Computed values

Formula & Space group & Functional & Result \\
\hline
HgAu2O2 & P41212 & r2SCAN+D4 & volume 16.3 Å³/atom \\
rammelsbergite (NiAs2) & Pnnm & DFT-PBE & net magnetic moment 0.00 μB/atom \\
Pb2SnF6 & Cm & DFT-r2SCAN & density 6.82 g/cm³; cohesive energy 4.04 eV/atom \\
NbTaS & P4/nmm & r2SCAN+rVV10 & density 9.96 g/cm³; energy above competing phases 46 meV/atom; cohesive energy 6.81 eV/atom; states at Fermi level 0.57 per eV per atom \\